At the HSE06 hybrid DFT level, the zinc-blende ZnSe (110) surface (9.8 Å thick layer) shows a theoretical minimum vertical band gap of 3.059 eV. When bulk ZnSe (F-43m) is measured, the band gap is 2.58 eV (298 K).
At the DFT-LDA level, a (10-10) film of MgCd2Zn3O6 (about 10 Å thick ({11-20} on the underlying hexagonal axes)) shows a theoretical minimum vertical band gap of 1.056 eV.